ordered MgS$_{0.5}$Se$_{0.5}$ [P$\bar{4}$m2, No. 115]; DFT (LDA) (remark: without LO-TO splitting); highest zone-center phonon 332 cm⁻¹
SnSi$_{5}$ [Cmc2$_{1}$, No. 36]; SevenNet-l3i5 (machine-learned potential) (remark: without LO-TO splitting); highest zone-center phonon 467 cm⁻¹
antimony tritelluride, freestanding sheet, under an in-plane biaxial strain of +0.5%; PET-MAD-S 1.6 (machine-learned potential) (remark: without LO-TO splitting); highest zone-center phonon 178 cm⁻¹
Sn3Al [P4/mmm]; DFT (PBE) (remark: doubtful; without LO-TO splitting); highest zone-center phonon 173 cm⁻¹